Computed values

SiO2(101) (α-cristobalite, single SiOH: 4.9 nm⁻²), intact adsorbed B(NMe2)3, adsorption density 0.61 nm⁻² by r²SCAN on r²SCAN+rVV10 geometries => E_vac(with adsorbate) − E_vac(without adsorbate) -0.77 eV